DFT results

According to LDA, Pb2Hf2C in R-3m, no. 166 has an electronic density of states near the Fermi level (within about 0.2 eV) of 0.539 states/eV per atom.

According to OFR2, BaCdZn2 in R3m has an electronic density of states near the Fermi level (within about 0.2 eV) of 0.747 states/eV per atom and a mean Fermi speed of 4.178 10⁵ m/s.

According to BLYP, Co7Fe in Pmmm, no. 47 has an electronic density of states near the Fermi level (within about 0.2 eV) of 1.051 states/eV per atom, a degree of spin polarisation around EF of -70.88 % and a maximum spin magnetic moment on a single atom of 2.606 μ_B.

According to r²SCAN, Fe2LaGe in P6_3/mmc, no. 194 has an electronic density of states near the Fermi level (within about 0.2 eV) of 0.739 states/eV per atom, a degree of spin polarisation around EF of -47.48 %, a modulus of rigidity (Hill average) of 36.57 GPa, an aggregate Young's modulus Y (VRH) of 95.34 GPa, a C11 of 183.8 GPa and a C12 of 68.44 GPa.